Simulation summary

Compound & Symmetry & Functional & Remark & Mixing enthalpy with respect to C2/m Na$_{2}$CoAlO$_{4}$ and C2/m Li$_{2}$CoAlO$_{4}$ [meV atom⁻¹] \\
\hline
NaLiCoAlO$_{4}$ & Cm & PBE+U & doubtful: it includes the strain energy of another functional's geometry & 21.45 \\